DFT results

## low-density amorphous InGaZnO4 (4.75 g/cm³), O atom (bonded to 1 In, 1 Ga and 1 Zn; 2.95 Å from the defect) at interstitial H (charge -1; as H on metal; nearest metals Zn at 1.7 Å, In at 2.1 Å, Zn at 2.9 Å, In at 2.9 Å and Ga at 3.3 Å)
r2SCAN results
remark: not checked against measurements; a learned potential made the glass; usually not the lowest form at this charge; without the cell's charged background, about 0.2 eV higher per unit of positive charge; with the core hole its sign may differ
initial-state O 1s binding-energy shift (relative to its element's mean in the defect-free film): 0.14 eV
initial-state O 1s binding-energy shift (relative to the same atom without the defect): -0.38 eV

## tetragonal (P42/nmc) Hf0.5Zr0.5O2 with Si on 6.25% of the cation sites, clamped to the polar phase's (111) plane at -2% biaxial strain, in its own lowest orientation, one quasi-random Hf15Zr15Si2O64 cell
r²SCAN+rVV10 results
remark: the tetragonal cell is distorted, and is tetragonal only on average
effective coordination number of O: 3.0
mean bond length of O: 2.072 Å

## amorphous SiO2 with 4.1 OH per nm², reaction O-H* + MoCl5 → O-MoCl4* + HCl at a full inhibitor layer of trimethoxy(propyl)silane (bound by Si(nPr)(OMe)3 + H* → SiC5H13O2* + CH4O; 2.8 per nm²), 1.45 nm² cell, gas at 10 Pa
transition-state theory on optB88-vdW//r²SCAN+rVV10 results
remark: not checked against measurements; a higher saddle may lie on the way; one patch of a glass that a learned potential made; the slab has a lower form; with estimated vibrations
log10 of the rate constant of the reaction from the adsorbed state in s⁻¹ (400 °C): -10.1

## gas-phase dissociative electron attachment e⁻ + Ti(CH2SiMe3)Cl3 → Ti(CH2SiMe3)Cl2 + Cl⁻
B2GP-PLYP-D3(BJ)//ωB97X-D3(BJ) results
remark: not checked against measurements
thermochemical threshold energy at 0 K: 0.87 eV

## SiH3N(CH3)2 on Si-terminated MnP-type RhSi(011), axes b < a < c
rev-vdW-DF2 results
remark: some starts fell apart, so it may be short-lived
zero-point energy change on adsorption: 0.04 eV
net Bader charge on the adsorbate: -0.03 e
work function change on adsorption (one adsorbate per 1.58 nm²): -0.66 eV
highest harmonic wavenumber of the adsorbate: 3023 cm-1

## baddeleyite-type hafnium oxide, substitutional Mg impurity at the Hf site (Mg_Hf), charge 0, C1 symmetry
PBEsol at r²SCAN's lattice results
mean distance from Mg to 4 O neighbours (for the defect's Mg): 2.071 Å
bond length O-O (at the defect): 1.482 Å

## polar orthorhombic Hf0.5Zr0.5O2 (Pca2₁) with N on 6.25% of anion sites, charge-compensated by vacancies on 3.12% of O sites, stress-free, one quasi-random Hf16Zr16O58N4 cell
LDA results
remark: not checked against measurements
lattice constant a: 5.149 Å
lattice constant b: 5.024 Å
lattice constant c: 5.032 Å

## polar orthorhombic (Pca21) ZrO2 with Al on 12.5% of the cation sites and F on 6.25% of the anion sites, stress-free, one quasi-random Zr28Al4O60F4 cell, uniform polarization reversal through the tetragonal structure
r²SCAN+rVV10 results
remark: the polar phase is strongly distorted; a more distorted form of the stress-free polar phase is lower
volume per cation site (at the transition state): 33.80 Å³
theoretical band gap (at the transition state): 4.54 eV